In experiments on TiSi2 (Fddd), the work function is 4.1 eV. Calculations on the (150) surface of C49 TiSi2 [Cmcm] with r2SCAN meta-GGA yield a work function of 4.46 eV.

With DFT-LDA, we obtain for the (2-1-11) surface of Hf6C [P-31m] a work function of 4.12 eV.

With r2SCAN meta-GGA, we obtain for a (100)-oriented CoGa4Al surface [I4/mcm] (spin-restricted) a work function of 4.32 eV.

Calculations on a (102)-oriented GdCuSb2 surface [P4/nmm] with r2SCAN meta-GGA yield a work function of 4.09 eV.

Calculations on a (20-1)-oriented Zr2CuGe2 surface [C2/m] with r2SCAN meta-GGA yield a work function of 4.44 eV.

With r2SCAN meta-GGA, we obtain for a (210)-oriented Zr5Se4 surface [I4/m] a work function of 3.32 eV.

With r2SCAN meta-GGA, we obtain for a (321)-oriented A15 Zr3Hg surface a work function of 3.50 eV.

With r2SCAN+rVV10, we obtain for a (101)-oriented LaNiSb2 surface [P4/nmm] (spin-restricted) a work function of 4.41 eV.

With r2SCAN meta-GGA, we obtain for a (11-1)-oriented Cs(NO3)2 surface [C2/c] a work function of 7.39 eV.

Calculations on a (110)-oriented Zr2AuZn surface [Pmmn] with r2SCAN meta-GGA yield a work function of 3.88 eV.

With r2SCAN meta-GGA, we obtain for a (104)-oriented SrCa3Pt surface [Pbcm] a work function of 2.84 eV.

Calculations on a (110)-oriented Nb3Sn surface [P4_2/n] with r2SCAN meta-GGA yield a work function of 4.08 eV.

As measured, Zr (P63/mmc) has a work function of 3.93 eV (photoelectric). With r2SCAN meta-GGA, we obtain for a (20-23)-oriented alpha-Zr surface [P6_3/mmc] a work function of 3.56 eV.

Calculations on a (001)-oriented CoIr2Te6 surface [C2/m] with r2SCAN meta-GGA yield a work function of 4.71 eV.

With r2SCAN meta-GGA, we obtain for a (311)-oriented La5B2N6 surface [C2/m] a work function of 1.64 eV.

With r2SCAN meta-GGA, we obtain for a (11-22)-oriented Mn4Sb3Te surface [P-6m2] a work function of 4.47 eV.